Calculated properties

Task: estimate the hybrid DFT (HSE06) result for AgPbSeF (space group P4/nmm, tetragonal) (+1% (001) biaxial strain).
Answer: volume per atom 20.6 A^3/atom